Q: What does RPBE//rev-vdW-DF2 give for the decomposition of surface-bound SiF2CH3 to surface-bound SiFCH3 and fluorine adatom on Ru(0001)?
A: The activation barrier from the adsorbed reactant is 1.05 eV.